First-principles data

Q: What does r2SCAN on r2SCAN+rVV10 geometries give for the adsorbed product of the step InMe3 → InMe2* + Me* on Ru(0001)-(2×2) with 0.25 ML of O in hcp sites (at a coverage of 0.99/nm²) (remark: the product may have lower forms)?
A: The work function with the adsorbate is 3.81 eV.

Q: What does r2SCAN on r2SCAN+rVV10 geometries give for intact adsorbed N2O on adsorbate-free Co (0001) facet (at a coverage of 1.19/nm²) (remark: at best metastable, as a reacted form is lower)?
A: The work function with the adsorbate is 5.43 eV.

Q: What does r2SCAN on r2SCAN+rVV10 geometries give for the adsorbed product of the step AlMe2* → AlMe* + Me* (earlier: AlMe3 monomer dissociates at its bond to Me) on adsorbate-free Rh (111) facet (at a coverage of 1.01/nm²) (remark: the product may have lower forms)?
A: The work function with the adsorbate is 4.33 eV.

Task: estimate the r2SCAN on r2SCAN+rVV10 geometries result for reacted GaCl3 (split into Cl2Ga (on Co and Si) and Cl (on Co and Si)) on bare CoSi₂(111) slab whose topmost trilayer is Si–Co–Si (at a coverage of 0.91/nm²) (remark: other products may be lower).
Answer: work function with the adsorbate 5.35 eV